First-principles data

β-gallium(III) oxide (space group C2/m, #12), complex of an iron atom occupying a gallium lattice site and hydrogen in an interstitial position, charge +1, at a 6-fold site of Ga, Cs symmetry by HSE06 at r²SCAN's lattice => bond length H-O (at the defect) 1.051 Å, distance H···O (to the nearest acceptor that the defect's H faces) 1.417 Å
monoclinic hafnia (space group P21/c, #14), complex of a sulfur atom occupying an oxygen lattice site and hydrogen in an interstitial position, charge +3, at a 3-fold site of O, C1 symmetry by r2SCAN meta-GGA => bond length H-O (at the defect) 0.977 Å, distance H···O (to the nearest acceptor that the defect's H faces) 1.894 Å, bond length S-O (at the defect) 1.697 Å, net spin moment 0 μB
monoclinic ZrO2 (space group P21/c), Y on Zr's site next to interstitial H, charge 0, C1 symmetry by HSE06 at r²SCAN's lattice => bond length H-O (at the defect) 0.972 Å, distance H···O (to the nearest acceptor that the defect's H faces) 1.935 Å
bixbyite indium(III) oxide, complex of a gallium atom occupying an indium lattice site and hydrogen in an interstitial position, charge +1, C1 symmetry by HSE06 at r²SCAN's lattice => bond length H-O (at the defect) 0.979 Å, distance H···O (to the nearest acceptor that the defect's H faces) 1.768 Å
monoclinic IGZO (space group P2/m, #10), hydrogen in an interstitial position, Ga and Zn ordered in rows, charge +1, C1 but nearly Cs symmetry by PBEsol at r²SCAN's lattice => bond length H-O (at the defect) 0.989 Å, distance H···O (to the nearest acceptor that the defect's H faces) 1.996 Å
rhombohedral LaAlO3 (space group R-3c), interstitial H, charge +1, C1 symmetry by HSE06 at r²SCAN's lattice => bond length H-O (at the defect) 0.975 Å, distance H···O (to the nearest acceptor that the defect's H faces) 1.74 Å
tetragonal hafnium silicate (space group I41/amd, #141), complex of an aluminum atom occupying a silicon lattice site and hydrogen in an interstitial position, charge 0, C1 symmetry by RPBE at r²SCAN's lattice => bond length H-O (at the defect) 0.993 Å, distance H···O (to the nearest acceptor that the defect's H faces) 1.893 Å
wurtzite zinc oxide (space group P63mc, #186), complex of a copper atom occupying a zinc lattice site and hydrogen in an interstitial position, charge +1, Cs symmetry by PBEsol at r²SCAN's lattice => bond length H-O (at the defect) 0.989 Å, distance H···O (to the nearest acceptor that the defect's H faces) 2.505 Å
corundum (aluminum oxide), complex of hydrogen in an interstitial position and hydrogen in an interstitial position, charge +2, C1 symmetry by RPBE at r²SCAN's lattice => bond length H-O (the shortest at the defect) 0.997 Å, distance H···O (to the nearest acceptor that the other of the defect's two H faces) 1.662 Å, bond length H-O (the 2nd shortest at the defect) 1.000 Å, distance H···O (to the nearest acceptor that one of the defect's two H faces) 1.666 Å
alpha-quartz silica (space group P3221, #154), complex of fluorine in an interstitial position and hydrogen in an interstitial position, charge 0, C1 symmetry by r2SCAN meta-GGA => bond length H-O (at the defect, 72-site cell, one k-point) 0.972 Å, distance H···O (to the nearest acceptor that the defect's H faces, 72-site cell, one k-point) 2.091 Å, bond length F-Si (at the defect, 72-site cell, one k-point) 1.616 Å, net spin moment 0 μB